Simulation summary

crystal & symmetry & method & mean atomic volume [Å³ per atom] \\
\hline
ZrTiWS7 & Pm & r2SCAN+rVV10 & 19.9 \\